DFT results

formula	system	functional	remark	result
rhombohedral LaAlO₃	N-vacancy pair (N_O–Va_O), charge +3, atom: N with 1 O at 1.64 Å, 2 Al at 1.87 to 2.21 Å and 4 La at 2.61 to 3.00 Å, part of the defect	PBEsol ΔSCF on r²SCAN geometries	such values missed their lab check	N 1s binding energy minus that of nitrogen substituting for oxygen in charge state -1 3.55 eV
GaP (110) surface, no adsorbates	etch step *GaCl + HCl(g) → *GaCl-Cl + H (on 1 P), where Cl is shared with Ga (HCl splitting its H-Cl bond; once the site has reacted with 1 HCl), 1.25 nm² surface cell	HSE06-D3(BJ)//r²SCAN+rVV10	not checked against measurements	adsorption energy before reaction (negative if bound) -0.75 eV; ΔE_rxn (separated reactants → product) -0.48 eV